DFT results

| Formula | System | Theory | Remark | Result |
|---|---|---|---|---|
| amorphous Si3N4 surface terminated with 4.3 NH2 and 4.3 NH per nm² | etch step (*N)2(*NH)Si(NH2) + HF(g) → (*N)(*NH)SiF(NH2) + *NH (HF breaking the Si-N back bond (to *N), with a neighbouring group of the surface as the proton's relay), at the silicon atom originally bound to nitrogen at 1.71, 1.71, 1.81 and 1.85 Å, with the 1.85 Å bond being cleaved, 1.16 nm² slab model | rev-vdW-DF2//r2SCAN+rVV10 | not checked against measurements; a proton is already shared or passed in the adsorbed state; one patch of a glass that a learned potential made; one site of one small amorphous model; the surface is metastable, as it has a lower form | energy change on adsorption of the intact reactant (negative if bound) -0.92 eV |
| Ge(100)-(2×1), with one F on each dimer atom | etch step (*Ge)2GeF2 + HCl(g) → (*Ge)GeClF2 + *GeH (HCl breaking the Ge-Ge back bond; once the site has reacted with 1 F2), 1.28 nm² cell | HSE06-D3(BJ)//r2SCAN+rVV10 with a ωB97M-V cluster correction | not checked against measurements | energy change on adsorption of the intact reactant (negative if bound) -0.31 eV; energy of reaction (infinitely separated reactants to product) -0.12 eV |